First-principles data

When the (110) surface of Ti2CrRh (space group P4/mmm) (6.4 Å film) is calculated with PBEsol+DMFT, the largest long-lived d-shell local moment in the paramagnetic state is 2.835 Bohr magnetons and the largest instantaneous d-shell magnetic moment is 3.281 Bohr magnetons.

We ran PBEsol+DMFT on Mg_Pd⁰ in CuMgO₄Pd (space group Imma) (calculated in a cell of 28 atoms) and found that its largest long-lived d-shell local moment in the paramagnetic state is 0.943 Bohr magnetons and its largest instantaneous d-shell magnetic moment is 1.109 Bohr magnetons.

We ran PBEsol+DMFT on Fe₁₃Ga₃ (space group Amm2) and found that its largest long-lived d-shell local moment in the paramagnetic state is 2.291 Bohr magnetons and its largest instantaneous d-shell magnetic moment is 2.590 Bohr magnetons.

When Mn substituting for Cu (site 2 of 2) in Y2Cu2Te (space group P-6m2) (25% Mn) is calculated with PBEsol+DMFT, the largest long-lived d-shell local moment in the paramagnetic state is 3.223 Bohr magnetons and the largest instantaneous d-shell magnetic moment is 3.434 Bohr magnetons.

We ran PBEsol+DMFT on CoCu₂Pt(100) surface (space group I4/mmm) (7.3 Å thick film) and found that its largest long-lived d-shell local moment in the paramagnetic state is 1.890 Bohr magnetons and its largest instantaneous d-shell magnetic moment is 1.968 Bohr magnetons.

When Al_Ti⁰ (next to 10 Al and 2 Ti) in Al₇Ti₃ (space group P1̄) (calculated in a cell of 30 atoms) is calculated with PBEsol+DMFT, the largest long-lived d-shell local moment in the paramagnetic state is 0.165 Bohr magnetons and the largest instantaneous d-shell magnetic moment is 1.659 Bohr magnetons.

When NbS₈V₂W (space group Pmm2) is calculated with PBEsol+DMFT, the largest long-lived d-shell local moment in the paramagnetic state is 0.747 Bohr magnetons and the largest instantaneous d-shell magnetic moment is 1.900 Bohr magnetons.

We ran PBEsol+DMFT on MnFe4PdNi4 (space group P4mm) and found that its largest long-lived d-shell local moment in the paramagnetic state is 3.346 Bohr magnetons and its largest instantaneous d-shell magnetic moment is 3.544 Bohr magnetons.

When B substituting for N in ZrMo2N3 (space group P63/mcm) (16.7% B) is calculated with PBEsol+DMFT, the largest long-lived d-shell local moment in the paramagnetic state is 0.093 Bohr magnetons and the largest instantaneous d-shell magnetic moment is 1.704 Bohr magnetons.

When AlCuNi₂ (space group R3̄m) is calculated with PBEsol+DMFT, the largest long-lived d-shell local moment in the paramagnetic state is 0.286 Bohr magnetons and the largest instantaneous d-shell magnetic moment is 1.018 Bohr magnetons.

We ran PBEsol+DMFT on BaCaRh2Ge2 (space group P4mm) and found that its largest long-lived d-shell local moment in the paramagnetic state is 0.044 Bohr magnetons and its largest instantaneous d-shell magnetic moment is 1.159 Bohr magnetons.

We ran PBEsol+DMFT on AuFe₂Pt (space group P4/mmm) and found that its largest long-lived d-shell local moment in the paramagnetic state is 2.622 Bohr magnetons and its largest instantaneous d-shell magnetic moment is 2.813 Bohr magnetons.